Simulation summary

Calculations on thermal atomic layer deposition of W on W(110) using WCl6, NH3 and H2, pulsed in that order (doses: 10 Pa for 2 s then 100 Pa for 10 s then 100 Pa for 10 s, with 5 s purges) with a mean-field microkinetic model on r²SCAN+rVV10//rev-vdW-DF2 (worse than guessing on published processes) (remark: this model missed its lab check; depends on steps whose barriers are unknown; saturation is unsure, as dense layers rebuild the surface; no growth of W, with solid WCl4 favoured; that may be false, as this functional puts deposition too far uphill) yield a net W growth per cycle (100 °C) of 0.00 atoms/nm².